{"compound": "L10 MnGa", "space_group": "P4/mmm, #123", "method": "vdW-DF-cx", "magnetic moment per atom [Bohr magnetons per atom]": 1.2}